DFT results

Within scalar-relativistic r2SCAN, a free pair of neutral carbon and iodine atoms (lowest-energy electronic state found) is found to have a highest occupied orbital energy (1.8 Å apart) of -4.88 eV and a highest occupied orbital energy (2 Å apart) of -5.39 eV. a free pair of neutral carbon and bromine atoms (lowest-energy electronic state found) was studied in scalar-relativistic r2SCAN, where its highest occupied orbital energy (0.4 Å apart) equals -3.30 eV, its highest occupied orbital energy (0.45 Å apart) equals -3.15 eV, its highest occupied orbital energy (0.5 Å apart) equals -2.99 eV, its highest occupied orbital energy (0.6 Å apart) equals -3.10 eV, its highest occupied orbital energy (0.7 Å apart) equals -3.48 eV and its highest occupied orbital energy (0.8 Å apart) equals -3.39 eV. Within scalar-relativistic r2SCAN, a free pair of neutral carbon and chromium atoms (lowest-energy electronic state found) is found to have a highest occupied orbital energy (1.4 Å apart) of -3.74 eV. a free pair of neutral helium and titanium atoms (lowest-energy electronic state found) was studied in scalar-relativistic r2SCAN, where its highest occupied orbital energy (0.25 Å apart) equals -2.48 eV, its highest occupied orbital energy (0.3 Å apart) equals -2.36 eV, its highest occupied orbital energy (0.35 Å apart) equals -2.27 eV, its highest occupied orbital energy (0.4 Å apart) equals -2.55 eV, its highest occupied orbital energy (0.45 Å apart) equals -4.21 eV and its highest occupied orbital energy (0.5 Å apart) equals -4.25 eV. a free pair of neutral rhodium and palladium atoms (lowest-energy electronic state found) was studied in scalar-relativistic r2SCAN, where its highest occupied orbital energy (0.35 Å apart) equals -4.63 eV, its highest occupied orbital energy (0.4 Å apart) equals -4.32 eV, its highest occupied orbital energy (0.45 Å apart) equals -4.37 eV, its highest occupied orbital energy (0.5 Å apart) equals -4.80 eV, its highest occupied orbital energy (0.6 Å apart) equals -4.70 eV and its highest occupied orbital energy (0.7 Å apart) equals -4.60 eV. Within scalar-relativistic r2SCAN, a free pair of neutral fluorine and magnesium atoms (lowest-energy electronic state found) is found to have a highest occupied orbital energy (0.9 Å apart) of -3.75 eV, a highest occupied orbital energy (1 Å apart) of -3.86 eV, a highest occupied orbital energy (1.1 Å apart) of -4.18 eV, a highest occupied orbital energy (1.2 Å apart) of -4.34 eV, a highest occupied orbital energy (1.3 Å apart) of -4.47 eV and a highest occupied orbital energy (1.4 Å apart) of -4.59 eV. Within scalar-relativistic r2SCAN, a free pair of neutral rhodium and hafnium atoms (lowest-energy electronic state found) is found to have a highest occupied orbital energy (0.8 Å apart) of -3.59 eV, a highest occupied orbital energy (0.9 Å apart) of -3.65 eV, a highest occupied orbital energy (1 Å apart) of -3.52 eV, a highest occupied orbital energy (1.1 Å apart) of -3.42 eV, a highest occupied orbital energy (1.2 Å apart) of -3.32 eV and a highest occupied orbital energy (1.3 Å apart) of -3.37 eV. Within scalar-relativistic r2SCAN, an isolated pair of neutral V and Cs atoms (lowest electronic state found) is found to have a highest occupied orbital energy (2.2 Å apart) of -2.47 eV, a highest occupied orbital energy (2.4 Å apart) of -2.29 eV, a highest occupied orbital energy (2.6 Å apart) of -2.03 eV and a highest occupied orbital energy (2.8 Å apart) of -1.84 eV. a free pair of neutral phosphorus and iodine atoms (lowest-energy electronic state found) was studied in scalar-relativistic r2SCAN, where its highest occupied orbital energy (0.6 Å apart) equals -3.21 eV, its highest occupied orbital energy (0.7 Å apart) equals -3.68 eV, its highest occupied orbital energy (0.8 Å apart) equals -3.68 eV, its highest occupied orbital energy (0.9 Å apart) equals -3.64 eV, its highest occupied orbital energy (1 Å apart) equals -3.64 eV and its highest occupied orbital energy (1.1 Å apart) equals -3.68 eV. Within scalar-relativistic r2SCAN, a free pair of neutral oxygen and copper atoms (lowest-energy electronic state found) is found to have a highest occupied orbital energy (0.9 Å apart) of -5.64 eV, a highest occupied orbital energy (1 Å apart) of -5.61 eV, a highest occupied orbital energy (1.1 Å apart) of -6.17 eV, a highest occupied orbital energy (1.2 Å apart) of -6.04 eV, a highest occupied orbital energy (1.3 Å apart) of -5.92 eV and a highest occupied orbital energy (1.4 Å apart) of -5.82 eV. a free pair of neutral fluorine and chlorine atoms (lowest-energy electronic state found) was studied in scalar-relativistic r2SCAN, where its highest occupied orbital energy (0.8 Å apart) equals -4.60 eV, its highest occupied orbital energy (0.9 Å apart) equals -4.81 eV, its highest occupied orbital energy (1 Å apart) equals -5.23 eV, its highest occupied orbital energy (1.1 Å apart) equals -5.75 eV, its highest occupied orbital energy (1.2 Å apart) equals -6.30 eV and its highest occupied orbital energy (1.3 Å apart) equals -6.83 eV. Within scalar-relativistic r2SCAN, a free pair of neutral helium and oxygen atoms (lowest-energy electronic state found) is found to have a highest occupied orbital energy (1.2 Å apart) of -8.27 eV, a highest occupied orbital energy (1.3 Å apart) of -7.65 eV, a highest occupied orbital energy (1.4 Å apart) of -7.65 eV, a highest occupied orbital energy (1.5 Å apart) of -7.68 eV, a highest occupied orbital energy (1.6 Å apart) of -7.72 eV and a highest occupied orbital energy (1.8 Å apart) of -7.79 eV. a free pair of neutral nickel and copper atoms (lowest-energy electronic state found) was studied in scalar-relativistic r2SCAN, where its highest occupied orbital energy (0.6 Å apart) equals -6.71 eV, its highest occupied orbital energy (0.7 Å apart) equals -6.73 eV, its highest occupied orbital energy (0.8 Å apart) equals -5.88 eV, its highest occupied orbital energy (0.9 Å apart) equals -4.79 eV, its highest occupied orbital energy (1 Å apart) equals -4.23 eV and its highest occupied orbital energy (1.1 Å apart) equals -4.01 eV. Within scalar-relativistic r2SCAN, a free pair of neutral oxygen and thallium atoms (lowest-energy electronic state found) is found to have a highest occupied orbital energy (1.8 Å apart) of -6.48 eV. Within scalar-relativistic r2SCAN, a free pair of neutral scandium and rubidium atoms (lowest-energy electronic state found) is found to have a highest occupied orbital energy (0.25 Å apart) of -1.57 eV, a highest occupied orbital energy (0.3 Å apart) of -3.21 eV, a highest occupied orbital energy (0.35 Å apart) of -3.42 eV, a highest occupied orbital energy (0.4 Å apart) of -3.60 eV, a highest occupied orbital energy (0.45 Å apart) of -3.53 eV and a highest occupied orbital energy (0.5 Å apart) of -3.48 eV. a free pair of neutral boron and strontium atoms (lowest-energy electronic state found) was studied in scalar-relativistic r2SCAN, where its highest occupied orbital energy (0.9 Å apart) equals -4.15 eV, its highest occupied orbital energy (1 Å apart) equals -4.07 eV, its highest occupied orbital energy (1.1 Å apart) equals -4.01 eV, its highest occupied orbital energy (1.2 Å apart) equals -3.92 eV, its highest occupied orbital energy (1.3 Å apart) equals -3.74 eV and its highest occupied orbital energy (1.4 Å apart) equals -3.46 eV.